EuInBS3 (space group P-6, #174) by r2SCAN+rVV10 → formation energy per atom -1.0 eV per atom
Tl2MgF4 (space group I4/mmm) by HSE06 → formation energy per atom -2.6 eV per atom